Calculated properties

orthorhombic strontium digermanide [No. 62] / G0W0@r2SCAN / calculated lowest direct QP bandgap (G0W0, before subtracting the exciton binding energy) 1.18 eV
NdHBr2 [P63/mmc] / G0W0@r2SCAN (remark: 4f levels left out) / calculated lowest direct QP bandgap (G0W0, before subtracting the exciton binding energy) 5.72 eV